{"compound": "the reaction Si2H6* + Br* → SiH3SiH2* + HBr* on Si-terminated NbSi2(10-12) precovered with 6.5 Br per nm²", "system": "1.53 nm² cell", "method": "harmonic transition-state theory on r2SCAN+rVV10//rev-vdW-DF2", "remark": "the same calculation in rev-vdW-DF2 missed its lab check on clean surfaces' barriers; the surface itself rearranges; an adsorbed state may be short-lived; the barrier may be too high, as the path starts above the reactants' lowest state; the layer rearranges into a higher form than its reference, and a lower one may exist", "log10 of the forward rate constant in s⁻¹ (200 °C, per site at unit coverages)": -11.4, "log10 of the forward rate constant in s⁻¹ (300 °C, per site at unit coverages)": -7.4, "log10 of the forward rate constant in s⁻¹ (400 °C, per site at unit coverages)": -4.5}
{"compound": "wurtzite zinc monoxide", "system": "Ir at the Zn position (Ir_Zn), net spin 2 μB at charge +1 and 3 μB at charge 0", "method": "HISS + one-dimensional multiphonon theory with HSE06 coupling", "remark": "a lower electronic state was found; one vibration describes it poorly; other routes probably dominate; such values missed their lab check badly, and real capture can be far faster", "direct multiphonon capture cross-section at 300 K (electron capture at charge +1) [cm²]": 2.8e-22}
{"compound": "fluorite calcium difluoride", "system": "interstitial H (H_i), net spin 1 μB at charge 0 and 0 μB at charge -1", "method": "HSE06", "remark": "one charge is never the lowest (negative U); such barriers missed their lab check, and real ones can be far lower", "classical capture barrier from the configuration-coordinate curves (electron capture at charge 0) [eV]": 0.34, "Marcus capture barrier (electron capture at charge 0) [eV]": 0.31, "classical capture barrier from the configuration-coordinate curves (hole capture at charge -1) [eV]": 1.56, "Marcus capture barrier (hole capture at charge -1) [eV]": 1.49}
{"compound": "gaseous AsMe2(NEt2)", "system": "name: (diethylamino)dimethylarsine", "method": "binary-encounter-Bethe (BEB) theory on Hartree-Fock orbitals with an ωB97M-V threshold", "remark": "not checked against measurements", "total electron-impact ionization cross section at 8 eV [Å²]": 0.0322, "total electron-impact ionization cross section at 10 eV [Å²]": 0.648, "total electron-impact ionization cross section at 12 eV [Å²]": 1.45, "total electron-impact ionization cross section at 15 eV [Å²]": 3.34, "total electron-impact ionization cross section at 20 eV [Å²]": 8.31, "total electron-impact ionization cross section at 30 eV [Å²]": 15.7}
{"compound": "bulk GaAs (F-43m) in which 3.12% of the gallium sites are occupied by calcium (impurity density 6.9×10²⁰ cm⁻³)", "system": "periodic array of neutral dopants, at the undoped r2SCAN lattice, no spin-orbit coupling", "method": "HSE06 on r2SCAN geometries", "remark": "not checked against measurements", "Fermi level below the valence band edge (undoped host with as many holes in jellium) [eV]": 0.232}
{"compound": "fluorine-modified germanium (100) (starting surface: clean, p(2×2) asymmetric dimers, amount added: 4.7 atoms/nm²)", "system": "recoil ejection of F from the surface, kick along the outward normal to the F atom, which has 1 F-Ge bond to the surface and is outermost, 1.28 nm² cell at 0 K", "method": "HSE06 on r2SCAN geometries", "remark": "the same calculation in r2SCAN missed its lab check on differences between elements' cohesive energies", "frozen-atom removal energy (to take neutral F far away with every atom frozen) [eV]": 4.56}
{"compound": "diffusion of the pair of substitutional Ti and a vacancy on Si sites along the Σ11 (113)[1-10] symmetric tilt grain boundary in fluorite CoSi2", "method": "RPBE", "remark": "not checked against measurements; a lower path may exist", "migration barrier (along [1-10]) [eV]": 2.65, "migration barrier (along [33-2]) [eV]": 2.88, "migration barrier in the easiest direction minus the bulk's [eV]": 0.78, "migration barrier in the easiest direction minus the bulk's, plus the segregation energy [eV]": -1.68}
{"compound": "clean C54 TiSi2(001) surface", "system": "Si atom (bonded to 3 H and N, and to Ti of the surface) of intact adsorbed SiH3(NiPr2), coverage 0.64 per nm²", "method": "RPBE ΔSCF on r2SCAN+rVV10 geometries", "remark": "its lab check passed, but had no case like this; the thin slab distorts; the surface is metastable, as it has a lower form; a bond of the surface opens", "core-level Si 2p3/2 binding energy (from the Fermi level, calibrated to one measured line) [eV]": 100.28, "core-level Si 2p3/2 binding-energy shift (relative to the substrate's own line) [eV]": 1.20}
{"compound": "pristine Re(0001)", "system": "ordered monolayer of the phosphonic acid C10H6F17O3P (R-PO(OH)2 → RPO3H* + ½ H2, R = 1H,1H,2H,2H-perfluorodecyl), 2.54 molecules per nm², 1 per cell", "method": "optB88-vdW on rev-vdW-DF2 geometries", "remark": "not checked against measurements", "reaction energy per molecule (from the uncoated surface and the gas, negative if favourable) [eV]": -3.17}
{"compound": "Ni(CO)4* → Ni(CO)3* + CO* reaction on nickel-terminated δ-Ni2Si(100) (axes b < a < c)", "method": "RPBE//rev-vdW-DF2", "remark": "this method puts whole depositions too far uphill", "reaction energy (each species adsorbed separately) [eV]": -1.65}
{"compound": "α-aluminum(III) oxide", "space_group": "R-3c", "system": "Hf–vacancy complex (Hf_Al–V_O), charge -2, spin 1/2, about C1 symmetry, nucleus: Hf with 5 O at 2.10 to 2.33 Å, part of the defect and with the most spin", "method": "DD-PBE0 on HSE06 geometries", "remark": "hardly checked against measurements for such a metal; the orbital term is left out, and may be large; the isotropic part lacks core polarization", "isotropic ¹⁷⁷Hf hyperfine coupling a [MHz]": -10.5, "axial ¹⁷⁷Hf hyperfine coupling b (A∥ = a + 2b) [MHz]": -12.9}
{"compound": "SiO2 on Si(110)", "system": "added F atom (bonded to 1 Si at 1.60 Å; 0.5 Å into the amorphous SiO2 from the interface) at a Si dangling bond (backed by three Si, a centre of the Pb family) with added F (charge 0; 0.1 Å into the Si from the interface) in a stack", "method": "r2SCAN ΔSCF on HSE06 geometries", "remark": "atoms' shifts narrowly missed their lab check; one small model of the interface", "core-level F 1s binding energy (from the valence band maximum of Si, calibrated to one measured line) [eV]": 684.85}
{"compound": "TS(Al(CH3)2Cl + F → Al(CH2)(CH3)Cl + HF, gas-phase abstraction)", "system": "doublet path", "method": "ωB97X-D3(BJ)", "C-H distance (breaking bond) [Å]": 1.65, "C-H Mayer bond order (breaking bond)": 0.29, "F-H distance (forming bond) [Å]": 1.04, "F-H Mayer bond order (forming bond)": 0.64}
{"compound": "amorphous In-Ga-Zn oxide (In:Ga:Zn = 1:3:6)", "system": "O atom (bonded to 1 Ga and 3 Zn; 3.33 Å from the defect) at interstitial H (charge -1; as a hydroxyl; nearest metals Ga at 2.5 Å, Zn at 2.7 Å, Ga at 2.8 Å, Zn at 2.9 Å and In at 2.9 Å)", "method": "LAK on r2SCAN geometries", "remark": "such values missed their lab check; a learned potential made the glass; metals trap two of the electrons, and in HSE06 such forms are almost never as stable as charge +1; includes a lasting rearrangement of the glass", "quadrupole coupling C_Q of ¹⁷O [MHz]": 2.20}
{"compound": "monoclinic hafnium(IV) oxide", "system": "Sn–Ti complex (Sn_Hf–Ti_Hf), charge +1, spin 1/2, about C1 symmetry, nucleus: Hf with 7 O at 2.03 to 2.23 Å, 2.23 Å from the atom with the most spin", "method": "PBEsol on HSE06 geometries", "net spin on the atom (in its Voronoi cell) [electrons]": -0.009}
{"compound": "thermal ALD of Mo3Si on Si-terminated Mo3Si(110) from MoCl5, then SiH4", "system": "doses: 10 Pa for 2 s then 100 Pa for 10 s, with 5 s purges", "method": "a mean-field microkinetic model on rev-vdW-DF2 (worse than guessing on published processes)", "remark": "this model missed its lab check; some by-products' volatility is assumed; etching; that may be false, as this functional puts deposition too far uphill; the amount may depend on the film's assumed reach", "net Si growth per cycle (400 °C) [atoms/nm²]": -1.0}
{"compound": "4H-SiC(11-20) slab with H atoms on the remaining surface sites", "system": "band of the C-Si stretch of SiH3 bonded to C (mixed with the motion of the slab's own bonds; one mode per cell) at the reacting site after the step SiH4(g) → SiH3* + H* (at two bonded surface atoms (bare Si and bare C)), 1.1 nm² cell", "method": "r2SCAN+rVV10", "remark": "the product may have lower forms", "share of the named motion in the band [%]": 40}
{"compound": "La on Nb's site in amorphous Ni60Nb40", "system": "mean over sites", "method": "r2SCAN", "remark": "not checked against measurements; a learned potential made the glass; only 2 sites gave a value", "substitution energy (against bulk La and bulk Nb) [eV]": 1.37}
{"compound": "Ru2Al3", "space_group": "I4/mmm", "system": "Mo on Al's site, the lowest of the inequivalent sites", "method": "optB86b-vdW on r2SCAN geometries", "remark": "not checked against measurements", "solution energy (against bulk Mo and bulk Al) [eV]": 1.21}
{"compound": "ZnInGaO4 (IGZO)", "space_group": "R3m", "system": "Si at the Ga position (Si_Ga), ordered model, charge +1, no free-carrier scattering, 1e20 defects/cm³, 300 K, relaxation-time approximation", "method": "r2SCAN + T-matrix and Boltzmann transport", "remark": "this method missed its lab check on dopants that give free carriers; the defect's scattering is probably a little low; the real, disordered material conducts heat much less well", "phonon mean free path (below which 50% of the heat is carried) [nm]": 170}
{"compound": "Si3N4 film on the Si(001) substrate", "system": "Si atom (bonded to 3 N at 1.71 to 1.80 Å and 1 Si at 2.26 Å; 2.3 Å from the defect's centre; 3.6 Å into the amorphous Si3N4 from the interface) at an N vacancy (charge -1; 3.2 Å into the amorphous Si3N4 from the interface) in a stack", "method": "HSE06", "remark": "one small model of the interface", "intrinsic-atomic-orbital (IAO) charge of Si (ground state) [e]": 1.11}
{"compound": "tetragonal (P42/nmc) HfO2 with Sn on 6.25% of the cation sites", "system": "clamped to the polar phase's (001) plane at 0% biaxial strain, in its own lowest orientation, one quasi-random Hf30Sn2O64 cell", "method": "r2SCAN+rVV10", "remark": "the tetragonal cell is distorted, and is tetragonal only on average", "mean Bader charge of Sn [e]": 2.61, "mean Bader charge of Hf [e]": 2.74, "mean Bader charge of O [e]": -1.36}
{"compound": "Si (elemental silicon)", "space_group": "Fd-3m", "system": "Cr_Si at the perfect screw dislocation, Burgers vector 1/2⟨110⟩, line along ⟨110⟩, core structure: glide set, reconstructed with a double period, one defect per 15.4 Å of line", "method": "HSE06 on r2SCAN geometries", "remark": "the same calculation in r2SCAN missed its lab check", "binding energy to the dislocation (positive if they attract, Fermi level at mid-gap, charge -1 at the core and 0 in the bulk) [eV]": 1.20, "binding energy to the dislocation (positive if they attract, charge 0) [eV]": 0.95, "binding energy to the dislocation (positive if they attract, charge -1) [eV]": 1.50}
{"compound": "α-quartz silicon(IV) oxide", "system": "Ag at the Si position (Ag_Si), charge +1, spin 1, about C1 symmetry, nucleus: O with 1 Si at 1.70 Å and 1 Ag at 2.23 Å, 2.94 Å from the atom with the most spin", "method": "HSE06", "remark": "a lower, rearranged state exists; may be spin-contaminated", "isotropic ¹⁷O hyperfine coupling a [MHz]": -22.1, "axial ¹⁷O hyperfine coupling b (A∥ = a + 2b) [MHz]": -66.8, "quadrupole coupling eQVzz/h of ¹⁷O [MHz]": -14.3, "field-gradient asymmetry η": 0.58, "net spin on the atom (in its Voronoi cell) [electrons]": 0.907, "net s spin on the atom (in its PAW sphere) [electrons]": 0.012}